Task: estimate the DFT-PBEsol result for Sc<sub>3</sub>InAl<sub>2</sub>N<sub>6</sub> (scandium indium aluminum nitride) [Amm2, orthorhombic].
Answer: formation energy per atom -1.37 eV/atom

Task: estimate the DFT-PBEsol result for Sr<sub>2</sub>TiZrO<sub>6</sub> (strontium titanium zirconium oxide) [I4/m, tetragonal].
Answer: lowest optical phonon frequency at Γ (imaginary shown as negative) -32.01 cm⁻¹, average ε<sub>∞</sub> 5.384, long-wavelength refractive index n<sub>∞</sub> averaged over polarisation directions 2.320 and double refraction (n<sub>e</sub> − n<sub>o</sub>) 0.019